DFT results

compound  space group  case  method  remark  result
bare Ru(0001) surface  -  reaction [C2H3O2]* + HfI4 → I* + [C2H3O2]HfI3* at a full inhibitor layer of acetic acid (bound by AcOH → C2H3O2* + ½ H2; 7.6 per nm²), less one molecule per cell,, in-plane cell area 1.57 nm²  r2SCAN+rVV10  not checked against measurements  reaction energy (from the separated reactants to the adsorbed products) -2.03 eV
methylated amorphous SiO$_{2}$ with 2.8 Si-CH$_{3}$/nm² and 1.4 OH/nm² (model of SiOCH)  -  reaction C-H* + RuO4 → C-(RuO4·H)* at a full inhibitor layer of HCOOH (bound by HCOOH + OH* → CHO2* + H2O; 1.4 per nm²), less one molecule per cell,, in-plane cell area 1.45 nm²  optB88-vdW//r2SCAN+rVV10  not checked against measurements; one patch of a glass that a learned potential made; the slab may have a lower form  transition-state energy (relative to the separated reactants) 0.66 eV; activation barrier (from the adsorbed state) 1.32 eV; shift of the transition-state energy by the inhibitor (inhibited less uninhibited surface, each at its best site) -0.02 eV; reaction energy (from the separated reactants to the adsorbed products) -0.80 eV
pristine Mo(110)  -  C atom (in C2H6N; bonded to 3 H and N; one of 2 alike) of the adsorbed product of the step SiMe3(NMe2) → SiMe3* + NMe2*, 0.89 nm⁻² coverage  r2SCAN ΔSCF on r2SCAN+rVV10 geometries  its lab check passed, but had no case like this; the product may have lower forms  core-level C 1s binding energy (from the Fermi level, calibrated to one measured line) 285.39 eV
solid Cu(C14H28N3OS)2 (C14H28N3OS has SMILES CC(C)N(C(=O)N=C([S-])N(C(C)C)C(C)C)C(C)C)  -  molecular crystal, space group P$\bar{1}$, Z = 1 in the primitive cell  r2SCAN+rVV10//rev-vdW-DF2  the same calculation in rev-vdW-DF2 missed its lab check on differences between like compounds  static sublimation energy (no vibrations) 216.7 kJ/mol; sublimation enthalpy at 298 K 214.2 kJ/mol
amorphous InGaZnO$_{4}$ with a surface OH density of 6.9 nm⁻²  -  C atom (in CH3Al; bonded to 3 H and Al) of the adsorbed product of the step O-H* + O-AlMe2* → (O)2AlMe* + CH4 (earlier: AlMe3 monomer binds at O-H and loses Me as CH4), 0.86 nm⁻² coverage  r2SCAN on r2SCAN+rVV10 geometries  one small patch, and a learned potential made the glass; the surface is metastable, as it has a lower form; the product may have lower forms  Bader charge of C (ground state) -0.79 e; Bader charge of C (with the core hole, counting its charge) -1.36 e; adsorbate's gain of Bader electrons with the core hole (which overstates the charge transfer) 0.14
the gas-phase dissociative ionization e⁻ + MoF2Cl2 → MoFCl2⁺ + F + 2 e⁻  -  -  r2SCAN-D4//ωB97X-D3(BJ)  not checked against measurements  thermochemical threshold energy at 0 K 13.71 eV
TiN(100) (clean surface)  -  Si atom (bonded to 3 C and Cl) of intact adsorbed SiMe3Cl, 0.86 nm⁻² coverage  r2SCAN on r2SCAN+rVV10 geometries  at best metastable, as a reacted form is lower; the hole is probably overscreened in this small cell  Bader charge of Si (with the core hole, counting its charge) 1.74 e; adsorbate's gain of Bader electrons with the core hole (which overstates the charge transfer) 0.77
(0001)-oriented β-Si$_{3}$N$_{4}$ surface exposing 6.0 Si-H sites/nm² and 6.0 NH sites/nm²  -  reaction Si-H* + RuO4 → Si-(RuO4·H)*, 10 Pa gas pressure, 1.50 nm² cell  transition-state theory on r2SCAN+rVV10  this method missed its lab check on sticking probabilities  log10 of the reverse rate constant in s⁻¹ (250 °C) -16.4; log10 of the reaction probability per collision (250 °C) -1.7
dissociation of adsorbed CF$_{3}$C(O)CC(CF$_{3}$)O into adsorbed CF$_{2}$C(O)CC(CF$_{3}$)O and F on Cu(111)  -  -  r2SCAN+rVV10//rev-vdW-DF2  the same calculation in rev-vdW-DF2 missed its lab check  activation barrier from the adsorbed reactant 0.93 eV
gaseous Zn(CH2SiMe3)Cl  -  -  PBE0-D3(BJ)  -  Zn-C distance (centre to ligand) 1.908 Å; Zn-Cl distance (centre to ligand) 2.092 Å; intrinsic atomic orbital charge on the central Zn 1.24 e; Bader charge on the central Zn 0.93 e
bare Pt(111) surface  -  tricarbonyl(trimethylenemethane)ruthenium adsorbed, in-plane cell area 1.07 nm²  r2SCAN+rVV10  its electronic state is in doubt; the adsorbed molecule has a nearly broken bond  change in the cell's dipole moment on adsorption (positive if its positive end points outward) 0.23 e Å; change in work function on adsorption -0.40 eV; zero-point correction to the adsorption energy -0.01 eV; harmonic entropy of adsorption (250 °C, 1 bar) -216 J/(mol K)
Al$_{2}$Cu  I4/mcm  V_Cu–C complex  r2SCAN+rVV10 on rescaled r2SCAN geometries  not checked against measurements  log10 of the vacancies per host atom needed to trap half of the C (100 °C) -6.9; log10 of the vacancies per host atom needed to trap half of the C (400 °C) -4.5; log10 of the vacancies per host atom needed to trap half of the C (800 °C) -3.3
Zr-doped o-HfO$_{2}$ (Pca2₁) at 25% of the cation sites, with the dopants layered in successive adjacent cation planes perpendicular to a  -  Hf$_{24}$Zr$_{8}$O$_{64}$ periodic cell, no epitaxial constraint, relaxed lattice  r2SCAN+rVV10  -  volume per cation site 33.29 Å³; mean polar displacement of the anions from their fluorite sites 0.287 Å
Cl atom loss from gaseous AlCl2(OH2) to form AlCl(OH2)  -  -  B2GP-PLYP-D3(BJ)//ωB97X-D3(BJ)  not checked against measurements  bond dissociation energy at 0 K 3.49 eV
4H-CSi  P6$_{3}$mc  substitutional magnesium impurity at the silicon site (MgSi), 4H polytype, charge -1, spin 1/2, on the quasi-cubic site of Si, about Cs symmetry, nucleus: C with 4 Si at 1.88 to 1.89 Å, 2.97 Å from the atom with the most spin, mean of 2 alike  DD-PBE0 on HSE06 geometries  -  isotropic ¹³C hyperfine coupling a 2.25 MHz; axial ¹³C hyperfine coupling b (A∥ = a + 2b) 1.69 MHz; net spin on the atom (in its Voronoi cell) 0.013 electrons
bare monoclinic HfO2(001)  -  ordered monolayer of the amine C8H19N (R-NH2 → RNH2*, R = octyl), 3.79 molecules per nm², 1 per cell  rev-vdW-DF2  this kind of calculation missed its lab check; such tilts were far too large  tilt of the tails from the surface normal 50 degrees
a-Ga-Zn-O (cation ratio Ga:Zn = 1:2)  -  O atom (bonded to 2 Ga and 2 Zn at 1.89 to 2.25 Å), pristine, quenched model 2  r2SCAN with semicore states  such values missed their lab check; a learned potential made the glass; the sign means little, as η is near 1  quadrupole coupling C_Q of ¹⁷O -3.35 MHz
the reactant complex of the gas-phase oxidative addition Ir(Me-amd)(CO)2 + HCl → IrH(Me-amd)Cl(CO)2  -  singlet; Me-amd: N,N'-dimethylacetamidinate  ωB97X-D3(BJ)  -  Cl-H distance (bond that the reaction breaks) 1.33 Å; Cl-H Mayer bond order (bond that the reaction breaks) 0.79; Ir-Cl distance (bond that the reaction forms) 3.45 Å; Ir-Cl Mayer bond order (bond that the reaction forms) 0.09; Ir-H distance (bond that the reaction forms) 2.15 Å; Ir-H Mayer bond order (bond that the reaction forms) 0.21
AlRh  Pm$\bar{3}$m  rhodium interstitial (Rh$_{i}$)  RPBE  not checked against measurements  effective formation energy (stoichiometric crystal at 300 °C) 6.63 eV
aqueous-phase hydrolysis of the Si-N linkage by H$_{3}$O⁺ in the Si(CH$_{3}$)$_{2}$(NH$_{2}$)-NHSiH$_{3}$ cluster representing SiCN  -  3 extra explicit H2O, [etchant] = 1 M, associative pathway  ωB97M-V/C-PCM//B3LYP-D4  this method missed its lab check  Gibbs energy of the reactant complex relative to the separated reactants (25 °C) -30.9 kJ/mol; Gibbs energy of the first transition state relative to the separated reactants (Si-O forms and 2 H transfers, 25 °C) 23.5 kJ/mol; Gibbs energy of the first intermediate relative to the separated reactants (adduct, 25 °C) 14.5 kJ/mol; Gibbs energy of the second transition state relative to the separated reactants (H transfer, 25 °C) 12.9 kJ/mol; Gibbs energy of the second intermediate relative to the separated reactants (adduct, 25 °C) -44.1 kJ/mol; Gibbs energy of the third transition state relative to the separated reactants (Si-N breaks, 25 °C) -35.0 kJ/mol
hydroxylated m-ZrO$_{2}$($\bar{1}$11) with 4.5 bridging OH/nm²  -  tetrakis(dimethylamido)hafnium adsorbed on a full inhibitor layer of ethanol (bound by EtOH + OH* → C2H5O* + H2O; 4.5 per nm²), in-plane cell area 1.33 nm²  r2SCAN+rVV10  -  shortest distance from the molecule's Hf to an inhibitor's H 3.12 Å; height of the precursor's Hf above the undisturbed layer's top heavy atom 3.0 Å; net Bader charge of the adsorbed molecule 0.01 e
the Σ3 (111)[1-10] symmetric tilt grain boundary in bcc Fe  -  -  r2SCAN meta-GGA  this method missed its lab check; r2SCAN probably overstates its magnetism; a lower structure may exist  grain boundary energy 1.385 J/m²; excess volume per area 0.30 Å
AsGa  -  substitutional oxygen impurity at the arsenic site (OAs), charge 0, spin 1/2, about C3v symmetry, nucleus: Ga with 4 As at 2.45 to 2.46 Å, 4.05 Å from the atom with the most spin, mean of 3 alike  HSE06 hybrid DFT  this charge is never the stable one; the isotropic part lacks core polarization  isotropic ⁶⁹Ga hyperfine coupling a 125 MHz; axial ⁶⁹Ga hyperfine coupling b (A∥ = a + 2b) 5.68 MHz
ScCu4In  F-43m  r2SCAN structure  HSE06 + Boltzmann transport with a constant mean free path  the same calculation in r2SCAN missed its lab check; the mean Hall coefficient's sign depends on the scattering that is assumed  ordinary weak-field Hall coefficient at 295 K (negative if electron-like) 24.2 ×10⁻¹⁰ m³/C